{"formula": "Li2AgIn", "sg": "F-43m", "case": "(110) surface, 4.6 Å film", "xc": "r2SCAN meta-GGA", "DOS within ~0.2 eV of EF [states/eV per atom]": 0.442}
{"formula": "PdAu", "case": "(110) film, about 10 Å thick ({100} on the underlying cubic axes), with Cu for the outermost Au", "xc": "DFT-LDA", "DOS within ~0.2 eV of EF [states/eV per atom]": 0.820}
{"formula": "PtNiSi2", "sg": "Pmn21", "case": "(100) surface, 7.0 Å film", "xc": "r2SCAN+rVV10", "DOS within ~0.2 eV of EF [states/eV per atom]": 0.401}
{"formula": "CrMoN2(10-10) surface", "sg": "P63/mmc, no. 194", "case": "12.0 Å film", "xc": "GGA-PBE", "remark": "doubtful", "DOS within ~0.2 eV of EF [states/eV per atom]": 0.709}